{"compound": "Ag2CdCl4", "space_group": "C2/m", "method": "DFT-PBEsol", "G_VRH [GPa]": 8.97, "Young's modulus (Voigt–Reuss–Hill average) [GPa]": 24.26, "Poisson's ratio (Voigt–Reuss–Hill average)": 0.353, "polycrystalline longitudinal elastic wave velocity vl [km s⁻¹]": 2.889, "polycrystalline transverse sound velocity [km s⁻¹]": 1.378}
{"compound": "Ta8Sb", "space_group": "I4/mmm, tetragonal", "method": "PET-OMat-S (machine-learned potential)", "remark": "doubtful: the cell is unstable against strain in DFT", "G_VRH [GPa]": 53.29, "Young's modulus (Voigt–Reuss–Hill average) [GPa]": 144.9, "elastic stiffness c11 [GPa]": 217.1, "elastic stiffness c12 [GPa]": 169.0, "elastic stiffness c13 [GPa]": 132.5, "elastic stiffness c33 [GPa]": 243.8}
{"compound": "BaSrCa2Se8", "space_group": "P422, tetragonal", "method": "SevenNet-l3i5 (machine-learned potential)", "G_VRH [GPa]": 18.24, "Young's modulus (Voigt–Reuss–Hill average) [GPa]": 47.13, "elastic stiffness c11 [GPa]": 58.98, "elastic stiffness c12 [GPa]": 38.04, "elastic stiffness c13 [GPa]": 21.97, "elastic stiffness c33 [GPa]": 59.63}
{"compound": "RuAu7", "space_group": "I4/mmm, tetragonal", "method": "SevenNet-0 (machine-learned potential)", "remark": "doubtful", "G_VRH [GPa]": 13.21, "Young's modulus (Voigt–Reuss–Hill average) [GPa]": 38.35, "largest normal-mode wavenumber at the simulation cell's Brillouin-zone center [1/cm]": 140.9, "Poisson's ratio (Voigt–Reuss–Hill average)": 0.452, "polycrystalline longitudinal elastic wave velocity vl [km s⁻¹]": 2.943, "polycrystalline transverse sound velocity [km s⁻¹]": 0.874}
{"compound": "Hf3IrPdIn3", "space_group": "P-6, hexagonal", "method": "SevenNet-l3i5 (machine-learned potential)", "G_VRH [GPa]": 29.38, "Young's modulus (Voigt–Reuss–Hill average) [GPa]": 81.13, "elastic stiffness c11 [GPa]": 154.6, "elastic stiffness c12 [GPa]": 95.20, "elastic stiffness c13 [GPa]": 93.82, "elastic stiffness c33 [GPa]": 147.3}
{"compound": "Al4SnSb2Se", "space_group": "I-42m, tetragonal", "method": "MACE-MPA-0 (machine-learned potential)", "G_VRH [GPa]": 21.55, "Young's modulus (Voigt–Reuss–Hill average) [GPa]": 56.82, "elastic stiffness c11 [GPa]": 72.15, "elastic stiffness c12 [GPa]": 43.64, "elastic stiffness c13 [GPa]": 41.45, "elastic stiffness c33 [GPa]": 72.57}
{"compound": "Co7Ag", "space_group": "Fmm2", "method": "EAM (force field)", "G_VRH [GPa]": 55.61, "Young's modulus (Voigt–Reuss–Hill average) [GPa]": 150.5, "Poisson's ratio (Voigt–Reuss–Hill average)": 0.353, "polycrystalline longitudinal elastic wave velocity vl [km s⁻¹]": 5.208, "polycrystalline transverse sound velocity [km s⁻¹]": 2.484, "Debye temperature (elastic) [K]": 363.5}
{"compound": "BaSrCdP2", "space_group": "Cmc2_1, orthorhombic", "method": "SevenNet-l3i5 (machine-learned potential)", "G_VRH [GPa]": 20.72, "Young's modulus (Voigt–Reuss–Hill average) [GPa]": 53.11, "Poisson's ratio (Voigt–Reuss–Hill average)": 0.282, "polycrystalline longitudinal elastic wave velocity vl [km s⁻¹]": 3.869, "polycrystalline transverse sound velocity [km s⁻¹]": 2.134, "Debye temperature (elastic) [K]": 230.1}
{"compound": "antifluorite Rb2O", "space_group": "Fm-3m", "method": "DFT (LDA)", "G_VRH [GPa]": 11.97, "Young's modulus (Voigt–Reuss–Hill average) [GPa]": 32.10, "elastic stiffness c11 [GPa]": 75.15, "elastic stiffness c12 [GPa]": 12.94, "elastic stiffness c44 [GPa]": 5.50}
{"compound": "Pt3Pd5", "space_group": "I-4m2, tetragonal", "method": "EAM (force field)", "G_VRH [GPa]": 62.52, "Young's modulus (Voigt–Reuss–Hill average) [GPa]": 173.3, "elastic stiffness c11 [GPa]": 306.6, "elastic stiffness c12 [GPa]": 226.6, "elastic stiffness c13 [GPa]": 226.8, "elastic stiffness c33 [GPa]": 305.7}
{"compound": "TlTeS", "space_group": "P2_1/c, monoclinic", "method": "PET-OMAD-S (machine-learned potential)", "G_VRH [GPa]": 13.68, "Young's modulus (Voigt–Reuss–Hill average) [GPa]": 35.73, "Poisson's ratio (Voigt–Reuss–Hill average)": 0.306, "polycrystalline longitudinal elastic wave velocity vl [km s⁻¹]": 2.596, "polycrystalline transverse sound velocity [km s⁻¹]": 1.372, "Debye temperature (elastic) [K]": 150.9}
{"compound": "Pb2Sn2SeS3", "space_group": "I4/mmm, tetragonal", "method": "PET-MAD-S 1.6 (machine-learned potential)", "G_VRH [GPa]": 26.73, "Young's modulus (Voigt–Reuss–Hill average) [GPa]": 68.88, "elastic stiffness c11 [GPa]": 127.5, "elastic stiffness c12 [GPa]": 18.83, "elastic stiffness c13 [GPa]": 17.35, "elastic stiffness c33 [GPa]": 125.9}
{"compound": "Hg3ZnSTe3", "space_group": "R3m", "method": "MACE-MPA-0 (machine-learned potential)", "G_VRH [GPa]": 15.26, "Young's modulus (Voigt–Reuss–Hill average) [GPa]": 40.45, "elastic stiffness c11 [GPa]": 62.98, "elastic stiffness c12 [GPa]": 28.39, "elastic stiffness c13 [GPa]": 23.78, "elastic stiffness c33 [GPa]": 70.59}
{"compound": "Au2In2Sn", "space_group": "P-3m1", "method": "PET-OMAD-S (machine-learned potential)", "G_VRH [GPa]": 6.01, "Young's modulus (Voigt–Reuss–Hill average) [GPa]": 17.49, "elastic stiffness c11 [GPa]": 83.50, "elastic stiffness c12 [GPa]": 69.85, "elastic stiffness c13 [GPa]": 54.91, "elastic stiffness c33 [GPa]": 77.24}
{"compound": "BaSnHf2O6", "space_group": "Fm-3m, cubic", "method": "SevenNet-l3i5 (machine-learned potential)", "G_VRH [GPa]": 88.08, "Young's modulus (Voigt–Reuss–Hill average) [GPa]": 223.2, "elastic stiffness c11 [GPa]": 311.2, "elastic stiffness c12 [GPa]": 84.14, "elastic stiffness c44 [GPa]": 74.28, "Poisson's ratio (Voigt–Reuss–Hill average)": 0.267}
{"compound": "Mo3Si5Ge", "space_group": "C2, monoclinic", "method": "DFT-PBEsol", "G_VRH [GPa]": 151.2, "Young's modulus (Voigt–Reuss–Hill average) [GPa]": 367.1, "Poisson's ratio (Voigt–Reuss–Hill average)": 0.214, "polycrystalline longitudinal elastic wave velocity vl [km s⁻¹]": 7.787, "polycrystalline transverse sound velocity [km s⁻¹]": 4.697, "Debye temperature (elastic) [K]": 649.6}
{"compound": "Cs2SI2Br4", "space_group": "I4/mmm, tetragonal", "method": "DFT-PBEsol", "G_VRH [GPa]": 5.17, "Young's modulus (Voigt–Reuss–Hill average) [GPa]": 13.59, "elastic stiffness c11 [GPa]": 21.61, "elastic stiffness c12 [GPa]": 8.01, "elastic stiffness c13 [GPa]": 11.30}
{"compound": "In3AlP2Sb2", "space_group": "Cm, monoclinic", "method": "PET-MAD-S 1.6+D3(BJ) (machine-learned potential)", "G_VRH [GPa]": 27.30, "Young's modulus (Voigt–Reuss–Hill average) [GPa]": 70.56, "Poisson's ratio (Voigt–Reuss–Hill average)": 0.292, "empirical Vickers hardness estimate [GPa]": 4.122, "polycrystalline longitudinal elastic wave velocity vl [km s⁻¹]": 4.313, "polycrystalline transverse sound velocity [km s⁻¹]": 2.336}
{"compound": "InCu2Sn4", "space_group": "R-3m, rhombohedral", "method": "PET-OMat-S (machine-learned potential)", "G_VRH [GPa]": 11.36, "Young's modulus (Voigt–Reuss–Hill average) [GPa]": 31.81, "elastic stiffness c11 [GPa]": 73.67, "elastic stiffness c12 [GPa]": 47.84, "elastic stiffness c13 [GPa]": 44.21, "elastic stiffness c33 [GPa]": 61.56}
{"compound": "Sc5PdAl4", "space_group": "P4/mmm, tetragonal", "system": "constrained to the Sc5PdGa4 lattice", "method": "DFT-PBEsol", "G_VRH [GPa]": 44.01, "Young's modulus (Voigt–Reuss–Hill average) [GPa]": 114.8, "elastic stiffness c11 [GPa]": 119.0, "elastic stiffness c12 [GPa]": 92.57, "elastic stiffness c13 [GPa]": 84.02, "elastic stiffness c33 [GPa]": 119.6}
{"compound": "CrPt4NiP", "space_group": "P4/mmm, tetragonal", "method": "PET-OMat-S (machine-learned potential)", "G_VRH [GPa]": 68.89, "Young's modulus (Voigt–Reuss–Hill average) [GPa]": 184.2, "elastic stiffness c11 [GPa]": 269.6, "elastic stiffness c12 [GPa]": 173.2, "elastic stiffness c13 [GPa]": 134.8, "elastic stiffness c33 [GPa]": 272.7}
{"compound": "Nb8Ni3Pd", "space_group": "C2/m, monoclinic", "method": "MACE-MPA-0 (machine-learned potential)", "G_VRH [GPa]": 45.97, "Young's modulus (Voigt–Reuss–Hill average) [GPa]": 127.5, "Poisson's ratio (Voigt–Reuss–Hill average)": 0.386, "polycrystalline longitudinal elastic wave velocity vl [km s⁻¹]": 5.296, "polycrystalline transverse sound velocity [km s⁻¹]": 2.279, "Debye temperature (elastic) [K]": 304.0}
{"compound": "CdS", "space_group": "P4_2/mnm, tetragonal", "method": "PET-OMat-S (machine-learned potential)", "G_VRH [GPa]": 13.21, "Young's modulus (Voigt–Reuss–Hill average) [GPa]": 36.36, "elastic stiffness c11 [GPa]": 57.25, "elastic stiffness c12 [GPa]": 41.00, "elastic stiffness c13 [GPa]": 42.03, "elastic stiffness c33 [GPa]": 87.36, "lab value": "CdS (hexagonal, P63mc): shear modulus = 15 GPa (polycrystal, 293 K), Young's modulus = 42 GPa (293 K, polycrystal average from single-crystal data)"}
{"compound": "Na2SnI4", "space_group": "Cmmm, orthorhombic", "method": "PET-OMat-S (machine-learned potential)", "G_VRH [GPa]": 6.34, "Young's modulus (Voigt–Reuss–Hill average) [GPa]": 15.95, "Poisson's ratio (Voigt–Reuss–Hill average)": 0.257, "polycrystalline longitudinal elastic wave velocity vl [km s⁻¹]": 2.208, "polycrystalline transverse sound velocity [km s⁻¹]": 1.263, "Debye temperature (elastic) [K]": 122.1}
{"compound": "La4AlGa3O12", "space_group": "P-1, triclinic", "method": "DFT-PBEsol", "G_VRH [GPa]": 88.46, "Young's modulus (Voigt–Reuss–Hill average) [GPa]": 227.1, "Poisson's ratio (Voigt–Reuss–Hill average)": 0.284, "polycrystalline longitudinal elastic wave velocity vl [km s⁻¹]": 6.418, "polycrystalline transverse sound velocity [km s⁻¹]": 3.528}
{"compound": "AlB4N5", "space_group": "I-4, tetragonal", "method": "DFT-r2SCAN", "G_VRH [GPa]": 280.9, "Young's modulus (Voigt–Reuss–Hill average) [GPa]": 659.9, "elastic stiffness c11 [GPa]": 669.5, "elastic stiffness c12 [GPa]": 141.8, "elastic stiffness c13 [GPa]": 195.7}
{"compound": "Ba2BiBr", "space_group": "R-3m, rhombohedral", "method": "PBEsol+D3(BJ)", "remark": "doubtful: it relaxed to a cell whose proportions differ from the given one's by over 8%", "G_VRH [GPa]": 13.67, "Young's modulus (Voigt–Reuss–Hill average) [GPa]": 34.58, "elastic stiffness c11 [GPa]": 63.38, "elastic stiffness c12 [GPa]": 19.57, "elastic stiffness c13 [GPa]": 26.51}
{"compound": "Au4Sn2BiSb", "space_group": "P2", "method": "PET-MAD-S 1.6 (machine-learned potential)", "G_VRH [GPa]": 12.30, "Young's modulus (Voigt–Reuss–Hill average) [GPa]": 35.19, "largest normal-mode wavenumber at the simulation cell's Brillouin-zone center [1/cm]": 131.8, "E − E(I4/mmm ordering) [meV atom⁻¹]": 0.210, "Poisson's ratio (Voigt–Reuss–Hill average)": 0.430, "polycrystalline longitudinal elastic wave velocity vl [km s⁻¹]": 2.909}
{"compound": "ordered Ta0.5Nb0.5W2", "space_group": "C2/m, monoclinic", "method": "PET-MAD-S 1.6 (machine-learned potential)", "G_VRH [GPa]": 96.98, "Young's modulus (Voigt–Reuss–Hill average) [GPa]": 249.9, "Poisson's ratio (Voigt–Reuss–Hill average)": 0.289, "polycrystalline longitudinal elastic wave velocity vl [km s⁻¹]": 4.402, "polycrystalline transverse sound velocity [km s⁻¹]": 2.400, "Debye temperature (elastic) [K]": 312.5}
{"compound": "AgGaS2", "space_group": "P3m1", "method": "DFT-r2SCAN", "G_VRH [GPa]": 21.48, "Young's modulus (Voigt–Reuss–Hill average) [GPa]": 59.26, "elastic stiffness c11 [GPa]": 113.1, "elastic stiffness c12 [GPa]": 66.21, "elastic stiffness c13 [GPa]": 50.72, "lab value": "AgGaS2 (I-42d): shear modulus = 19 GPa, Young's modulus = 52 GPa"}
{"compound": "SrTlO3", "space_group": "Pm-3m", "method": "MACE-MPA-0 (machine-learned potential)", "G_VRH [GPa]": 35.19, "Young's modulus (Voigt–Reuss–Hill average) [GPa]": 93.76, "elastic stiffness c11 [GPa]": 168.0, "elastic stiffness c12 [GPa]": 55.77, "elastic stiffness c44 [GPa]": 25.51, "Poisson's ratio (Voigt–Reuss–Hill average)": 0.332}
{"compound": "Cr3HfCN3", "space_group": "P4/mmm, tetragonal", "method": "PET-OMat-S (machine-learned potential)", "G_VRH [GPa]": 118.4, "Young's modulus (Voigt–Reuss–Hill average) [GPa]": 300.7, "elastic stiffness c11 [GPa]": 469.5, "elastic stiffness c12 [GPa]": 110.0, "elastic stiffness c13 [GPa]": 99.32, "elastic stiffness c33 [GPa]": 407.2}